Calculated properties

MACE-MPA-0 (machine-learned potential) gives Cu2InGaO4 [P2/m] a mean atomic volume of 13 Å^3/atom.